Computed values

- tetragonal Sr2Ir2InSi in P4mm, #99, Ba substituting for Sr (Ba_Sr) (9-fold site), 1 in 8: LDA density of states within about 0.4 eV of the Fermi energy 0.465 states/eV per atom
- orthorhombic TiCoAl in Cmcm, #63: PBEsol bulk elastic modulus 156 GPa
- (100)-oriented orthorhombic TlSbO4 surface in Cmmm, #65, 6.9 Å film: PBEsol WF 7.3 eV
- triclinic In8GaSi in P1, #1: LDA density of states within about 0.4 eV of the Fermi energy 0.437 states/eV per atom